{"formula": "Mo₅Nb", "sg": "C2/m", "xc": "r²SCAN", "shear modulus [GPa]": 115, "Young's modulus [GPa]": 299, "Poisson ratio": 0.31, "density [g/cm³]": 9.92, "hydrostatic bulk modulus [GPa]": 256, "universal anisotropy index": 0.34}
{"formula": "NbSe₄", "sg": "P4/mcc", "xc": "r²SCAN", "bulk modulus [GPa]": 56}